## Ag$_{2}$FeSnSe$_{4}$ in Pmn2$_{1}$
PET-OMat-S (machine-learned potential) results
remark: not the ground state
bulk modulus: 45 GPa

## Ir$_{8}$Rh$_{2}$Co in C2/m
HISS results
net moment: 0.3 μB per atom